Compound; Space group; Functional; Result
Al8Si15As9; P-4m2, no. 115; r2SCAN meta-GGA; "density ρ 3.16 g/cm³; cohesive energy per atom 4.17 eV per atom; density of states at the Fermi level 0.117 per eV per atom"
Ba2ZrTe2Se2; Pbam, no. 55; r²SCAN+rVV10; "density ρ 5.40 g/cm³; energy relative to the most stable decomposition products 36 meV per atom; cohesive energy per atom 4.83 eV per atom"